trigonal RuCo3 [P-3m1], (10-10) surface, 11.1 Å thick film; GGA-PBEsol; E_vac − EF 4.88 eV
monoclinic Ru2Co2NiSi10 [C2/m], (110) surface, 9.1 Å thick film; GGA-PBEsol; E_vac − EF 4.91 eV
tetragonal Ni2CuAl [I4/mmm], (100) surface, 7.4 Å thick film; mBEEF; E_vac − EF 4.74 eV
Mg2PtPd3 [Cmmm], (010) surface, 12.1 Å film; HSE; E_vac − EF 4.43 eV
tetragonal NiFe [I41/amd], (110) surface, 9.9 Å thick film; HSE; E_vac − EF 3.90 eV
Hf4C3N, (110)-oriented film, ~11 Å slab cut parallel to {100} of the cubic parent structure, with O occupying the outermost C sites; r²SCAN; E_vac − EF 2.73 eV
tetragonal Ni3Sn [I4/mmm], (100) surface, 7.5 Å thick film; GGA-PBEsol; E_vac − EF 4.72 eV
tetragonal CoPt8 [I4/mmm], (100) surface, 4.1 Å thick film; HSE; E_vac − EF 4.84 eV
orthorhombic Ca4AgCuN2 [Amm2], (010) surface, 7.0 Å thick film; GGA-PBEsol; E_vac − EF 3.24 eV
BaPdSn3, (100) film, about 10 Å thick, with Au for the outermost Pd; r²SCAN; E_vac − EF 3.72 eV
orthorhombic Sc3Ir2Co [Cmmm], (010) surface, 6.7 Å thick film; GGA-PBEsol; E_vac − EF 4.13 eV
orthorhombic ordered NiGe0.25Si0.75 [Pmn21], (100) surface, 8.3 Å thick film; GGA-PBEsol; E_vac − EF 4.86 eV
monoclinic PtCu5 [P2/m], (001) surface, 6.2 Å thick film; GGA-PBEsol; E_vac − EF 4.96 eV
orthorhombic Pd3Au3Cu2 [Immm], (100) surface, 3.9 Å thick film; HSE12; E_vac − EF 4.91 eV
tetragonal Y5NiAu4 [P4/mmm], (101) surface, 10.3 Å thick film; AM05; E_vac − EF 2.84 eV
tetragonal Fe3Co2Ni3 [P4mm], (110) surface, 3.4 Å thick film; GAM; E_vac − EF 4.36 eV
rhombohedral Ca4Ga2Al [R-3m], (0001) surface, 16.7 Å thick film; WC; E_vac − EF 1.39 eV
monoclinic Pd8Si2S [C2/m], (110) surface, 3.8 Å thick film; TM; E_vac − EF 4.59 eV
InGa2Te4 [I-42m], (101) surface, 16.3 Å film; vdW-DF3-opt1; E_vac − EF 5.22 eV
LaAuCu2, (11-20)-oriented film, roughly 9 angstroms thick, using the ordered phase's crystallographic axes, outermost gold atoms replaced by zinc; GGA-PBEsol; E_vac − EF 3.73 eV
cubic Pd2Ni6N [Fm-3m], (111) surface, 8.4 Å thick film; GGA-PBEsol; E_vac − EF 5.28 eV
tetragonal V2Mo [I4/mmm], (110) surface, 10.6 Å thick film; mBEEF; E_vac − EF 4.71 eV
trigonal PtSeTe [P3m1], (11-20) surface, 7.9 Å thick film; GGA-PBEsol; E_vac − EF 5.06 eV
ScPdGa, (001)-oriented film, ~8 Å thick, outermost Ga replaced by In; GGA-PBEsol; E_vac − EF 4.43 eV
triclinic Ti5Mo [P-1], (110) surface, 10.5 Å thick film; GGA-PBEsol; E_vac − EF 3.88 eV
tetragonal MgSc2Fe [P4/mmm], (110) surface, 8.8 Å thick film; HSE; E_vac − EF 3.46 eV
tetragonal MgTi2Pt2 [P4/mbm], (100) surface, 11.3 Å thick film; HSE; E_vac − EF 4.09 eV
tetragonal AuSn4 [I41/a], (110) surface, 6.6 Å thick film; LDA; E_vac − EF 4.30 eV
orthorhombic La2CoPtGe4 [Amm2], (010) surface, 10.7 Å thick film; HSE; E_vac − EF 3.77 eV
tetragonal TaRu2 [I41/amd], (001) surface, 6.0 Å thick film; GGA-PBEsol; E_vac − EF 4.94 eV
tetragonal ScRhCuSi2 [I-4m2], (100) surface, 7.7 Å thick film; GGA-PBEsol; E_vac − EF 4.25 eV
tetragonal Ti4MoIr5 [P4/mmm], (110) surface, 8.1 Å thick film; r2SCAN+SOC; E_vac − EF 4.42 eV